We ran r2SCAN on a neutral Ir vacancy in HfIrGe (Pnma) (supercell size: 24 atoms) and found that its mean radial displacement of the defect's first coordination shell (positive outward) is -0.216 Å and its maximum host-atom displacement is 0.233 Å. When CdSnSCl2 (Cmcm) is calculated with rVV10, the conduction-band effective mass is 0.44 m₀. When ordered In0.5Al0.5Se0.5S0.5 (Pnma) is calculated with r²SCAN+rVV10, the mean atomic volume is 25.1 A^3/atom. When a neutral In vacancy in In3Ga4As7 (R3) (28-atom supercell, elemental reference states) is calculated with r2SCAN, the formation energy is 3.87 eV. When an ordered Na0.8Li0.2I(010) slab (Immm) (12.7-Å-thick slab) is calculated with WC (remark: doubtful: it includes the strain energy of another functional's geometry), the E_surf is 0.13 J/m^2. We ran r2SCAN on a Rh-on-Ga substitution (site 2 of 2) in CaGa4O7 (C2/c) (substituted fraction x = 1/8) and found that its calculated largest eigenvalue gap in the neighborhood of the Fermi level is 1.046 eV and its calculated ε(lowest unoccupied) − ε(highest occupied) is 0.912 eV. We ran PET-MAD-S 1.6 (machine-learned potential) on Ti5Rh4Pd (P4/mmm) and found that its polycrystalline shear modulus in the Voigt-Reuss-Hill approximation is 37.35 GPa, its modulus of elasticity (Hill average) is 103.9 GPa, its elastic stiffness coefficient c11 is 198.1 GPa, its elastic stiffness coefficient c12 is 126.2 GPa, its elastic stiffness coefficient c13 is 143.9 GPa and its elastic stiffness coefficient c33 is 216.2 GPa. When Mg substituting for Li (site 1 of 2) in Li2ZnGeSe4 (Pc) (1 in 8) is calculated with r2SCAN, the calculated largest eigenvalue gap in the neighborhood of the Fermi level is 1.972 eV and the calculated ε(lowest unoccupied) − ε(highest occupied) is 0.000 eV. When undoped Li2ZnGeSe4 (monoclinic, Pc) is measured, the band gap is 2.5 eV (approximate value). We ran PBEsol on a Cl-on-Te substitution in stannite-type Cu2HgSiTe4 (substituted fraction x = 1/16) (remark: doubtful: the moment doesn't fit the electron count, so bands are partly filled on this k-mesh) and found that its calculated ε(lowest unoccupied) − ε(highest occupied) is 0.000 eV. When a neutral Ru vacancy in Nb2RuIr9 (P4/mmm) (supercell size: 48 atoms) is calculated with PBEsol, the N(E) within ~0.4 eV of EF is 0.697 states/eV per atom. When a Cu-on-Zn substitution in LaPt4Zn (Cmmm) (substituted fraction x = 1/6) is calculated with r2SCAN, the cell parameter a is 5.531 Å, the length of lattice vector b is 8.935 Å, the lattice parameter c is 4.428 Å, the doped-site bond distance d_avg, averaged over the 8 nearest neighbours is 2.642 Å and the relative variation of the volume per atom is -0.274 %. We ran MGGAC on a RbMo3Se3(10-10) slab (P63/m) (8.0-Å-thick slab) and found that its workfunction is 3.21 eV.